DFT results

[DD-RSH-CAM with spin-orbit coupling] rhombohedral lanthanum silver oxide LaAgO2 (space group R-3m, no. 166): calculated minimum direct energy gap less the fundamental gap with the dielectric-dependent range-separated hybrid DD-RSH-CAM = 0.07 eV